Computed values

Within WC, MgSn5Te6 (magnesium tin telluride) [No. 12] (remark: doubtful: the gap is so narrow that the bands may be crossed or inverted) is found to have a computed bandgap of 0.1 eV.
TmSc2O4I [No. 123] was studied in HSE06 hybrid DFT, where its largest local magnetic moment (spin contribution) equals 1.974 μ_B.
Ca3Al2Se6 (calcium aluminum selenide) [No. 146] was studied in BLYP, where its mean atomic volume equals 31 Å^3/atom.
HfTi2S4Se2 [No. 164] was studied in rVV10, where its ΔHf equals -1.4 eV atom⁻¹.
Within MACE-MPA-0 (machine-learned potential), L11 PtCu [No. 166] (at 3 GPa) is found to have a lowest zone-centre optic mode frequency (negative when imaginary) of 104.3 cm-1.
C11b Zr2Pd (applied [110]–[001] shear of +4.5%) was studied in EAM (force field), where its E_strain equals 8.603 meV/atom and its tangential stress equals 2.918 GPa.
Pb3MgGeTe5 [No. 160] was studied in HSE06 hybrid DFT (remark: doubtful), where its electron effective mass m* equals 0.15 mₑ.
RbTlCuAuI4 [No. 5] was studied in PET-OMat-S (machine-learned potential), where its mean atomic volume equals 43 Å^3/atom.